compound	symmetry	method	result
V4SiAs2	I4/mcm	r²SCAN	band centre from the Fermi level (filled shells, As 4p) -4.00 eV
Nb₄CrC₂S₄	P2/m	r²SCAN	band centre from the Fermi level (filled shells, S 3p) -4.55 eV
Ag₄AsSe₅	I4	r²SCAN	band centre from the Fermi level (filled shells, Se 4p) -3.07 eV
Pa₂PI₂	P3̄m1	r²SCAN+rVV10	band centre from the Fermi level (filled shells, I 5p) -4.48 eV
La₈Ge₅Bi	I4̄	r²SCAN	band centre from the Fermi level (filled shells, Ge 4p) -1.62 eV; electrons per atom (filled shells, Bi 6s) 1.5; band centre from the Fermi level (filled shells, Bi 6s) -10.97 eV; electrons per atom (filled shells, Bi 6p) 3.6; band centre from the Fermi level (filled shells, Bi 6p) -2.53 eV
GeIrS₄	C2/m	r²SCAN+rVV10	band centre from the Fermi level (filled shells, S 3p) -3.09 eV
Mn₄GeSe₈	F4̄3m	r²SCAN	band centre from the Fermi level (filled shells, Se 4p) -3.38 eV
BiLa₆As₅	C2/m	r²SCAN+rVV10	band centre from the Fermi level (filled shells, Bi 6p) -1.39 eV; electrons per atom (filled shells, As 4s) 1.6; band centre from the Fermi level (filled shells, As 4s) -9.64 eV; electrons per atom (filled shells, As 4p) 3.9; band centre from the Fermi level (filled shells, As 4p) -1.70 eV
Y6C2AsSe3	C2/m	r²SCAN	band centre from the Fermi level (filled shells, As 4p) -3.01 eV; electrons per atom (filled shells, Se 4p) 4.7; band centre from the Fermi level (filled shells, Se 4p) -4.24 eV
AuGeTe	P1	r²SCAN+rVV10	band centre from the Fermi level (filled shells, Te 5s) -12.02 eV; electrons per atom (filled shells, Te 5p) 4.3; band centre from the Fermi level (filled shells, Te 5p) -3.64 eV
CuCeKCl₆	C2/c	r²SCAN+rVV10	band centre from the Fermi level (filled shells, Cu 3d) -2.31 eV; electrons per atom (filled shells, Cl 3p) 5.5; band centre from the Fermi level (filled shells, Cl 3p) -3.19 eV
AgGeTeS	Cm	r²SCAN+rVV10	band centre from the Fermi level (filled shells, Te 5s) -11.59 eV; electrons per atom (filled shells, Te 5p) 4.1; band centre from the Fermi level (filled shells, Te 5p) -3.23 eV; electrons per atom (filled shells, S 3p) 4.7; band centre from the Fermi level (filled shells, S 3p) -3.26 eV
Y₈AsTe₄S₃	R3̄m	r²SCAN+rVV10	band centre from the Fermi level (filled shells, Te 5s) -12.48 eV; electrons per atom (filled shells, Te 5p) 4.6; band centre from the Fermi level (filled shells, Te 5p) -4.06 eV; electrons per atom (filled shells, S 3p) 4.6; band centre from the Fermi level (filled shells, S 3p) -5.60 eV
Tm₅Ge₃C	P6₃/mcm	r²SCAN	band centre from the Fermi level (filled shells, C 2p) -1.86 eV
Y₄SiCSb	Cmcm	r²SCAN	band centre from the Fermi level (filled shells, Sb 5s) -10.15 eV; electrons per atom (filled shells, Sb 5p) 3.9; band centre from the Fermi level (filled shells, Sb 5p) -3.38 eV
BiMgAuTe3	P21/m	r²SCAN+rVV10	band centre from the Fermi level (filled shells, Te 5s) -11.69 eV; electrons per atom (filled shells, Te 5p) 4.7; band centre from the Fermi level (filled shells, Te 5p) -3.18 eV